DFT results

formula & space group & theory & density of states within about 0.4 eV of the Fermi level [states/eV per atom] & highest zone-centre vibration of the computed cell [cm⁻¹] \\
\hline
RhMnCaAs2 & F222, no. 22 & DFT-r2SCAN & 0.529 & 291.6 \\